DFT results

Compound & Space group & Functional & Remark & Bulk modulus [GPa] \\
\hline
tetragonal MgAgZn & I4mm, No. 107 & GGA-PBEsol & - & 76 \\
monoclinic B$_2$ClBr$_5$ & Pm, No. 6 & PET-MAD-S 1.6+D3(BJ) (machine-learned potential) & - & 8 \\
tetragonal Mo$_4$VRu & P4/mmm, No. 123 & SevenNet-0 (machine-learned potential) & - & 249 \\
orthorhombic Cd$_4$HgS$_4$Te & Imm2, No. 44 & PET-OMat-S (machine-learned potential) & - & 48 \\
Y2SiSe & P4/mmm & PET-OMAD-S (machine-learned potential) & - & 73 \\
BiAlF6 & R-3 & GGA-PBEsol & - & 14 \\
orthorhombic Sc$_2$Ni$_2$Sn & Immm, No. 71 & PET-OMat-S (machine-learned potential) & - & 105 \\
rhombohedral Lu$_2$Sc$_3$AgSe$_8$ & R3m, No. 160 & MACE-MPA-0 (machine-learned potential) & - & 53 \\
hexagonal NaAuTe & P6$_3$mc, No. 186 & PET-MAD-S 1.6 (machine-learned potential) & doubtful & 35 \\
HfRhCuSn & F-43m & GGA-PBEsol & - & 170 \\
PdRh3Co6 & Amm2 & GGA-PBEsol & - & 241 \\
Ni9In2Sb & P-3m1 & GGA-PBEsol & - & 185 \\
orthorhombic Cu$_2$PbSeTe$_2$ & Cmc2$_1$, No. 36 & PET-OMat-S (machine-learned potential) & - & 44 \\
cubic Cu$_7$Sn & Fm-3m, No. 225 & GGA-PBEsol & - & 148 \\
monoclinic Cs$_2$RbTlF$_4$ & P2/m, No. 10 & GGA-PBEsol & - & 29 \\
TaW2MoCo2 & Fmm2 & GGA-PBEsol & - & 292 \\
Cd2GeTe4 & I-4 & SevenNet-l3i5 (machine-learned potential) & - & 23 \\
tetragonal AgAl$_7$ & P4/mmm, No. 123 & PET-OMAD-S (machine-learned potential) & - & 84 \\
tetragonal ScPtPd$_2$ & P4/mmm, No. 123 & HSE & - & 171 \\
RbMg4P2As & P4/mmm & GGA-PBEsol & - & 29 \\
monoclinic BaCu$_2$Sn$_2$ & C2/m, No. 12 & HSE & - & 42 \\
monoclinic TaVMoP$_3$ & Cm, No. 8 & GGA-PBEsol & - & 211 \\
rhombohedral In$_4$AlN$_4$Sb & R3m, No. 160 & PET-OMat-S (machine-learned potential) & - & 86 \\
tetragonal BCuMgRh$_2$ & P4/mmm & GGA-PBEsol & - & 176 \\